crystal & space group & case & theory & remark & result \\
\hline
D022-Ga$_3$Ti & I4/mmm & geometry optimized at the r²SCAN level & HSE06 & - & (ρ₀λ)_a, constant mean free path 14.1 ×10⁻¹⁶ Ω m²; resistivity–mean free path product for transport along c, constant-λ approximation 15.2 ×10⁻¹⁶ Ω m²; ρ$_{0λ}$ from the directionally averaged conductivity in the constant-mean-free-path approximation 14.4 ×10⁻¹⁶ Ω m² \\
CF adsorbed on Cl-terminated Si(100)-(2×1) with one Cl per dimer atom & - & non-dissociative adsorption, θ = 0.85 nm⁻² & RPBE-D3//r2SCAN+rVV10 & not checked against measurements; the gap nearly closes, so it's sensitive to the cell and method; at best metastable, as a reacted form is lower in r2SCAN+rVV10 & adsorption energy, defined as E(adsorbate/surface) − E(surface) − E(free adsorbate) -0.83 eV \\